DFT results

We ran r2SCAN+U on WK$_2$Br$_6$ [P2$_1$/c] and found that its formation energy from the elements is -1.25 eV per atom. Experimentally, WK2Br6 (phase not stated) has a formation enthalpy of -1085 kJ/mol (single crystal, 298 K). We ran PBEsol+U+V on NiK$_2$F$_5$ [P4/mmm] (element: Ni) and found that its mean U_LR is 7.45 eV, its linear-response inter-site V averaged over the ligands is 1.18 eV and its d character of the VBM (PBEsol+U+V) is 12 %. When FeRbF$_3$ [C2/c] is calculated with r2SCAN+U, the average volume per atom is 16.8 Å³/atom. When Co$_3$Ni$_5$O$_{10}$ [Cm] is calculated with r2SCAN+U, the average volume per atom is 9.8 Å³/atom.